Formula & Symmetry & System & Method & Remark & Workfunction [eV] \\
\hline
(110) cubic GaCoIrSc surface & F-43m, cubic & 10.7 Å film & LDA & doubtful & 4.21 \\
(110) tetragonal In$_{4}$AgRh$_{5}$ surface & P4/mmm, tetragonal & 9.0 Å film & HSE06 & - & 4.49 \\
Sc5Al3 & P4/mmm & (110) surface, 8.8 Å film & r²SCAN & - & 3.35 \\
(110) tetragonal AlCu$_{2}$Ag surface & P4mm, tetragonal & 6.5 Å film & HSE06 & doubtful: the k-mesh, or the interpolation on it, may be too coarse & 4.62 \\